- tetragonal Co2PdGe2 [P4/mbm, #127], (100)-oriented surface, 13.6 Å thick layer: CHGNet 0.3.0 (machine-learned potential) surface energy 1.00 J/m2
- trigonal Bi2Ti3HfP2 [P3m1, #156]: PBEsol elastic constant C33 182.6 GPa, elastic constant C44 106.3 GPa, Poisson's ratio (Hill average) 0.258, longitudinal speed of sound in a polycrystal 4.820 km/s, transverse speed of sound in a polycrystal 2.752 km/s, elastic Debye temperature 341.9 K
- CaZr5N6 [C2/m]: PBEsol energy of formation -1.85 eV/atom
- SnFBr [P21/m]: r2SCAN+rVV10 lattice constant a 6.190 Å, lattice constant b 4.343 Å, lattice constant c 6.359 Å, density 4.768 g/cm³, mean distance to the nearest neighbour 2.372 Å, β of the conventional cell 117.5 °
- Ba3CaMg4Bi8 [I4mm]: optPBE-vdW energy of formation -0.65 eV/atom
- monoclinic AlGa4P3Sb2 [Cm, #8]: LDA calculated widest gap near the Fermi level 0.499 eV, calculated gap between filled and empty levels 0.499 eV
- cubic InNi4Pd [F-43m, #216], Al on the In site (AlIn), substituted fraction x = 1/4: PBEsol substitution energy -0.65 eV
- orthorhombic ZnCaO2 [Pnma, #62]: PBEsol (remark: without LO-TO splitting) top optical phonon 611 cm-1
- monoclinic Al6NiTa [C2, #5]: HSE06 volume 15.0 Å³/atom
- tetragonal SnBeSb2 [I-42d, #122], (110)-oriented surface, 14.9 Å thick layer: r2SCAN ionization energy 4.70 eV
- In2PAs [Pca21], (100) surface, 7.3 Å film: HSEsol electron affinity 3.80 eV
- trigonal BiSnIn2Au [P3m1, #156], (11-20)-oriented surface, 4.5 Å thick layer: TM (remark: doubtful) density of states within about 0.2 eV of the Fermi level 0.441 states/eV per atom
- orthorhombic MoCr3V10Ti2 [Pmmm, #47]: r2SCAN density 6.654 g/cm³, mean distance to the nearest neighbour 2.570 Å, lattice constant a 5.974 Å, lattice constant b 5.983 Å, lattice constant c 5.984 Å, mean distance from Mo to its 8 nearest neighbours 2.630 Å
- rhombohedral CrTi3C4 [R-3m, #166], Mo on the Ti site (MoTi) (site 2 of 2), substituted fraction x = 1/12: PET-OMat-S (machine-learned potential) substitution energy 1.27 eV
- trigonal MnLaSbO6 [P312, #149]: vdW-DF-cx (remark: doubtful) hole mass (harmonic mean over directions) 4.259 m_e
- trigonal W4Cr3CN6 [P3m1, #156], vanadium on the W site (site 3 of 4), V doping level: 25%: WC density of states within about 0.4 eV of the Fermi level 0.578 states/eV per atom
- monoclinic SnSiS2Te2 [P2_1, #4]: rev-vdW-DF2 onset of strong absorption (10 per μm) 1.392 eV, reflectance at 589 nm 31.32 %, refractive index at 589 nm 3.221, extinction coefficient at 589 nm 0.972, refractive index at 193 nm 1.770, extinction coefficient at 193 nm 1.800
- Ag2RuSc3, slab model of the (110) surface, thickness ≈ 9 Å, indices referred to the ordered cell, Mg substituted for the outermost Ag: HSE12 calculated band gap 0.00 eV
- triclinic Sc16Zr2As6P9S3 [P1, #1], two solute atoms near each other: PBEsol density of states within about 0.4 eV of the Fermi level 0.266 states/eV per atom
- monoclinic Pd3PtP [C2/m, #12]: PBEsol elastic Debye temperature 309.3 K
- hexagonal Al5Rh2 [P6_3/mmc, #194], Ga on the Al site (GaAl) (next to 6 Al and 6 Rh), substituted fraction x = 1/20: PBEsol substitution energy 0.53 eV
- monoclinic PdPtTe2Se2 [P2_1/c, #14], P on the Se site (PSe), substituted fraction x = 1/8: r2SCAN+rVV10 lattice constant a 6.375 Å, lattice constant b 6.370 Å, lattice constant c 6.427 Å, mean distance from the doped site to its 3 nearest neighbours 2.448 Å, change in volume per atom -0.743 %
- Mo2SSe3 [Pmm2], neutral S vacancy, 48-atom cell: r2SCAN+rVV10 mean outward shift of the defect site's first shell of neighbours -0.019 Å, largest shift of a host atom 0.076 Å
- monoclinic Ti2Nb3TaC6 [C2/m, #12], (100)-oriented surface, 9.3 Å thick layer: HLE17 work function 4.42 eV
- trigonal AlW2 [P-3m1, #164], (11-20)-oriented surface, 11.1 Å thick layer: r2SCAN mean distance to the nearest neighbour 2.623 Å, distance between the film's outermost nuclei 9.088 Å, shortest distance between two atoms 2.557 Å
- Ti5TaAl6 [Cmmm], neutral Ti vacancy (next to 8 Al and 4 Ti), 36-atom cell: r2SCAN+SOC density of states within about 0.4 eV of the Fermi level 0.731 states/eV per atom
- tetragonal Ti5Ba2O9 [P4/mmm, #123], neutral interstitial H atom (H_i), 32-site supercell: MVS density of states within about 0.4 eV of the Fermi level 0.316 states/eV per atom
- tetragonal AlMg2NaSe4 [I-42m, #121]: PBEsol shear modulus (Hill average) 11.37 GPa, Young's modulus (Hill average) 31.07 GPa, elastic constant C11 66.22 GPa, elastic constant C12 35.15 GPa, elastic constant C13 37.33 GPa, elastic constant C33 34.74 GPa
- triclinic K2MgH4Cr2O10 [P-1, #2]: PBEsol lattice constant a 5.672 Å, lattice constant b 6.383 Å, lattice constant c 7.527 Å
- SrGaBi [Pnma], (110) surface, 8.4 Å film: HSE06 work function 3.42 eV
- HfCo3Al2 [P-3m1], Ga substituting for Co (next to 4 Al and 4 Hf), 1 in 18: PBEsol substitution energy 1.05 eV
- trigonal Al2YbSi2 [P-3m1, #164], (11-20)-oriented surface, 12.4 Å thick layer: r2SCAN surface energy 1.13 J/m2